Computed values

- amorphous indium zinc oxide with an atomic In:Zn ratio of 1:1, Zn atom (neighbours O at 1.97, 1.99, 2.17 and 2.24 Å; H at 1.68 Å; nearest metal Zn at 2.83 Å; 1.68 Å from the defect) at interstitial H (charge -1; as H on metal; nearest metals Zn at 1.7 Å, In at 1.8 Å, Zn at 2.7 Å, Zn at 2.8 Å and Zn at 2.8 Å): r2SCAN meta-GGA (remark: not checked against measurements; a learned potential made the glass; usually not the lowest form at this charge; without the cell's charged background, about 0.2 eV higher per unit of positive charge; with the core hole its sign may differ) initial-state Zn 1s binding-energy shift (relative to its element's mean in the defect-free film) 0.44 eV, initial-state Zn 1s binding-energy shift (relative to the same atom without the defect) -0.41 eV
- In-Ga-Zn oxide (amorphous, 1:3:2 metal atomic ratio), O atom (bonded to 1 Ga and 3 Zn; 2.77 Å from the defect) at an O vacancy holding two H (charge 0; as two H on metals; the missing O was bonded to 1 In, 1 Ga and 2 Zn; nearest metals Zn at 1.7 Å, Ga at 1.9 Å, Zn at 2.3 Å, In at 2.4 Å and Zn at 3.5 Å): LAK on r²SCAN geometries (remark: such values missed their lab check; a learned potential made the glass) quadrupole coupling C_Q of ¹⁷O 2.67 MHz
- In-Ga-Zn oxide (amorphous, 2:1:2 metal atomic ratio), O atom (of a hydroxyl; neighbours Zn at 2.11 Å (which has 4 O), In at 2.28 Å (5 O), In at 2.48 Å (5 O); H at 0.982 Å; 0.98 Å from the defect) at interstitial H (charge +1; as a hydroxyl; nearest metals In at 2.5 Å, Zn at 2.7 Å, In at 2.8 Å, Ga at 2.9 Å and In at 3.1 Å): r²SCAN with half a core hole (remark: such values missed their lab check; a learned potential made the glass) shift of the onset of the O K-edge absorption (relative to the same atom without the defect) 1.70 eV, shift of the centroid of the O K-edge absorption (relative to the same atom without the defect) 1.43 eV
- gaseous Zn(CH3CH)(C2H5): ωB97M-V//ωB97X-D3(BJ) ground-state spin multiplicity 2
- Ru(0001) surface with a 1/4 ML p(2×2) oxygen adlayer in hcp hollow sites, C atom (in C14H17Ru; bonded to 3 C and Ru; one of 2 alike) of the adsorbed product of the step Ru(EtCp)2 → C14H17Ru* + H* (Ru(EtCp)2 dissociates at a C-H bond of an ethyl's CH3), surface coverage 0.99 nm⁻²: r²SCAN on r²SCAN+rVV10 geometries (remark: the product may have lower forms) Bader charge of C (ground state) -0.12 e
- Heusler Ni₂ZrIn: RPBE + Boltzmann transport with electron-phonon scattering (remark: the same calculation in r2SCAN missed its lab check) phonon-limited resistivity at 295 K 45.7 μΩ cm, electron mean free path at 295 K, as ρλ over the phonon-limited resistivity 2.37 nm
- α-cristobalite SiO₂(101) surface with 4.9 single silanols/nm², etch step (*O)3ZrF + HF(g) → (*O)2ZrF2···*OH (HF adding across the Zr-O back bond; Zr in place of the reacting Si atom), in-plane cell area of 1.63 nm²: rev-vdW-DF2//r²SCAN+rVV10 (remark: not checked against measurements; a lower adsorbed state, with the proton already passed, may exist) adsorption energy before reaction (negative if bound) -0.81 eV
- Al₂O₃/In₀.₅Ga₀.₅As(110) interface, O atom (bonded to 4 Al at 1.82 to 2.03 Å; 2.8 Å into the amorphous Al2O3 from the interface) in a stack: PBEsol ΔSCF on HSE06 geometries (remark: atoms' shifts narrowly missed their lab check; one small model of the interface; the alloy is an ordered stand-in) core-level O 1s binding-energy shift (relative to the mean line inside the amorphous Al2O3) 0.02 eV, initial-state part of the O 1s shift (relative to the mean line inside the amorphous Al2O3) 0.42 eV, final-state (screening) part of the O 1s shift (relative to the mean line inside the amorphous Al2O3) -0.40 eV